We ran DFT-LDA on Al<sub>5</sub>CuTi<sub>4</sub> in P4/mmm and found that its density of states within about 0.2 eV of the Fermi level is 0.754 states/eV per atom.